First-principles data

With MACE-MPA-0 (machine-learned potential), we obtain for InGaAl2O6 (Cm) a compression modulus of 152 GPa.
With vdW-DF-cx, we obtain for a WMoGeSi3(010) slab (Amm2) (9.1 Å thick film) (remark: doubtful: it includes the strain energy of another functional's geometry) a surface energy γ of 2.49 J m⁻².
With DFT-PBEsol, we obtain for a GST124(10-11) slab (R-3m) (7.3 Å thick film) an average nearest-neighbour interatomic distance of 2.819 Å, a geometric slab thickness excluding atomic radii of 7.386 Å and a shortest interatomic contact of 2.708 Å.
Calculations on a Fe2CoO3(001) slab (I4/mmm) (12.6 Å thick film) with DFT-PBEsol (remark: doubtful) yield a magnetization M of 1.83 μB/atom.
With DFT-PBEsol, we obtain for a HfOTe(11-20) slab (P3m1) (3.5 Å thick film) a surface energy γ of 0.38 J m⁻².
Calculations on HfZrCo2Ni2Si4 (C2/m) with TPSS yield a calculated bandgap of 0.00 eV.
Calculations on a CoFe(010) slab (Cmmm) (10.0 Å thick film) with DFT-PBEsol yield a surface energy γ of 2.65 J m⁻².
Calculations on the (100) surface of Mg4ZnS5 (C2/m) (21.2 Å film) with PET-MAD-S 1.6 (machine-learned potential) yield a surface energy γ of 1.27 J m⁻².
With DFT (r2SCAN), we obtain for a Sc2Ni2Sn(100) slab (P4/mbm) (7.0 Å thick film) a work function φ of 3.45 eV.
With MACE-MPA-0+D3(BJ) (machine-learned potential), we obtain for ScGaO3 (R-3) an enthalpy of formation of -2.85 eV/atom.
Calculations on an Al2Cu(11-20) slab (P-3m1) (7.1 Å thick film) with r²SCAN+rVV10 (remark: doubtful) yield an electronic DOS in a window of about ±0.2 eV centered on the Fermi energy of 0.466 states/eV per atom.
With DFT-PBE, we obtain for a niobium atom occupying a hafnium lattice site (NbHf) in anatase hafnium oxide (1-in-10 replacement) a total magnetization of the cell of 0.999 Bohr magnetons and a maximum local spin moment of 0.682 Bohr magnetons.
With DFT-PBEsol, we obtain for a bismuth atom occupying a tin lattice site (BiSn) (next to 4 S and 2 Te) in ordered SnS1.5Te0.5 (Ima2) (x_Bi = 12.5%) an a-axis length of 7.496 Å, a cell parameter along the b axis of 10.91 Å, a lattice parameter c of 7.465 Å, an average of the 6 shortest interatomic distances from the doping site of 2.875 Å and a relative change in mean atomic volume of 1.213 %.
With PET-OMat-S (machine-learned potential), we obtain for a Hf2TiC3(010) slab (Cmmm) (20.3 Å thick film) a surface energy γ of 1.67 J m⁻².
Calculations on a chalcopyrite copper indium diselenide(110) slab (4.2 Å thick film) with DFT (LDA) (remark: doubtful: it includes the strain energy of another functional's geometry) yield a surface energy γ of 0.53 J m⁻².
Calculations on ordered Hf0.5Zr0.5Cl4 (P2) with PBE+D3(BJ) (remark: doubtful) yield a directional harmonic mean hole mass ⟨1/m_h*⟩⁻¹ of 1.992 m₀.
With PBE+D3, we obtain for the (100) surface of CdO (P42/mnm) (9.2 Å film) an ionisation energy of 5.53 eV.
Calculations on YHfNi4 (F-43m) with DFT (r2SCAN) yield a mean atomic volume of 14.2 Å3/atom.
With WC, we obtain for SnSi2GeO8 (P1) (remark: doubtful: it includes the strain energy of another functional's geometry) a mixing energy relative to SnSi3O8 and SnGe3O8 in the C2 structure of 3.426 meV atom⁻¹.
With DFT-PBE, we obtain for a tungsten atom occupying a niobium lattice site (WNb) in Cr3Si-type triniobium aluminide (1-in-24 replacement) an electronic DOS in a window of about ±0.4 eV centered on the Fermi energy of 1.228 states/eV per atom.
With DFT-PBEsol, we obtain for Pt2Ni2Si3Ge (I4mm) a mixing energy relative to PtNiSi2 and PtNiGe2 in the P4mm structure of 7.528 meV atom⁻¹.
With DFT-PBEsol, we obtain for the (11-20) surface of CdSnSb2 (P3m1) (9.2 Å film) an ionisation energy of 4.62 eV.
With DFT-PBEsol, we obtain for D022-TiGa3 an electronic DOS in a window of about ±0.2 eV centered on the Fermi energy of 0.373 states/eV per atom and a mean Fermi velocity ⟨v_F⟩ of 5.406 10⁵ m/s.
Calculations on a tungsten phosphide(10-10) slab (P63mc) (7.8 Å thick film) with WC (remark: doubtful: it includes the strain energy of another functional's geometry) yield a surface energy γ of 0.16 J m⁻².